compound  space group  method  net magnetic moment [μB/atom]
ZrSi<sub>4</sub> (zirconium silicide)  Cmcm  r2SCAN  0.00